InGa2BP4 [Pm] by r2SCANh → calculated Eg 1.48 eV
sodium uranium oxide (Na2UO4) [Pbam, #55], (100) face, film thickness 14.2 Å by HISS+SOC (remark: doubtful: the k-points may have missed a band edge, or a crossing of bands) → calculated Eg 4.26 eV